At the HISS level, an undercoordinated Si site (one dangling bond, three bonds to Si) occupied by Sb instead of Si near the interface between a film of HfO2 and its Si(001) substrate (interface 1 (HfO2 on the upper Si(001) face), 0.6 Å into the Si) (remark: one site in one model; not checked against measurements) shows a passivation reaction energy (negative if exothermic) exchanging atoms with rhombohedral Sb and Si (Fermi level at mid-gap of Si) of -1.08 eV. According to HISS, a Si dangling bond (backed by one Ge, one O and one Si) with Sb in place of the Si near the interface of HfO2/SiO2 on Si0.5Ge0.5(001) strained to Si (0.6 Å deep in Si0.5Ge0.5, from interface 1 at its top (001) face bordering SiO2) (remark: one site in one model; not checked against measurements) has a passivation reaction energy (negative if exothermic) exchanging atoms with rhombohedral Sb and Si (Fermi level at mid-gap of Si0.5Ge0.5) of 0.19 eV.